Calculated properties

[r2SCAN] Y5P4S (110) (I4/m, no. 87), 12.5 Å film: N(E) within ~0.2 eV of EF = 0.183 states/eV per atom